Computed values

PET-OMat-S (machine-learned potential) gives WCrNi intermetallic (#74) (remark: without LO-TO splitting) a highest-frequency Γ mode without LO–TO splitting of 402 cm-1.